Computed values

Ni3C (Pnma) was studied in vdW-DF-cx (remark: doubtful: it includes the strain energy of another functional's geometry), where its relative total energy (R-3c phase taken as zero) equals 11.48 meV/atom.